Task: estimate the DFT (PBEsol) result for LaPt4ZnGa2 [R-3m].
Answer: DOS within ~0.2 eV of EF 0.375 states/eV per atom

Task: estimate the HSE06 hybrid DFT result for the Cd-Sn compound Cd5Sn3 [P4/mmm].
Answer: DOS within ~0.2 eV of EF 0.352 states/eV per atom